First-principles data

compound & space group & case & functional & remark & ⁵³Cr isotropic HFCC a_iso [MHz] & anisotropic hyperfine constant b of ⁵³Cr (A∥ = a + 2b) [MHz] \\
\hline
rutile SnO2 & #136 & Cr_Sn defect, charge +2, spin 1, about C2v symmetry, nucleus: Cr with 6 O at 1.67 to 2.26 Å, part of the defect and with the most spin & HSE06 & transition-metal guests' couplings missed their lab check; the orbital term is left out, and may be large & 13.9 & 13.5 \\